When AgInAsCl in P3m1 (under biaxial strain of -1% in the (0001) plane) is calculated with r²SCAN, the lowest optical phonon frequency at Γ (imaginary shown as negative) is 24.32 cm-1.
When elemental tin in Fm-3m is calculated with RPBE, the calculated band gap is 0.00 eV. Measurements on Sn (α) find a band gap of 0.0 eV (300 K, direct).
We ran r²SCAN on TiTaC<sub>2</sub> in P2/m (+1.5% uniaxial strain parallel to [001]) and found that its largest Ti–ligand distance in the first coordination shell is 2.231 Å and its ⟨ε<sub>⊥</sub>⟩ is -0.319 %.
We ran GGA-PBE on a sheet of Ge2MoCrSe6 (remark: not the ground state) and found that its net spin moment is 0.60 μB per atom.
We ran rev-vdW-DF2 on WMo3O12 in Pm and found that its minimum first-shell coordination distance d<sub>min</sub> of W is 1.711 Å and its largest W–ligand distance in the first coordination shell is 2.069 Å.
When ordered AlP<sub>0.5</sub>As<sub>0.5</sub> in P3m1 (keeping the Ga<sub>2</sub>PAs lattice) is calculated with GGA-PBE, the elastic constant C<sub>33</sub> is 153.0 GPa, the elastic constant C<sub>44</sub> is 34.43 GPa, the Poisson's ratio (Voigt–Reuss–Hill average) is 0.260, the polycrystalline longitudinal sound velocity is 6.583 km/s, the isotropic aggregate V<sub>S</sub> is 3.751 km/s and the Debye temperature (elastic) is 441.4 K.
When Li3Co2VO6 in C2/m (-2% uniaxial strain along [010]) is calculated with GGA-PBEsol, the net spin moment is 0.17 μB per atom.
We ran GGA-PBE on Pb2HfTiO6 in R3m (remark: doubtful: it includes the strain energy of another functional's geometry) and found that its relative energy vs. the Amm2 polymorph is -0.64 meV per atom.